Computed values

Zn2Cd2Se3Te (Pm); LDA; calculated bandgap energy: 0.00 eV
ZnO (P3m1), +2.4% biaxial strain in the (0001) plane; GW (G0W0@HSE06); calculated bandgap energy: 2.86 eV; vs experiment: unstrained ZnO (P63mc): band gap = 3.37 eV (300 K)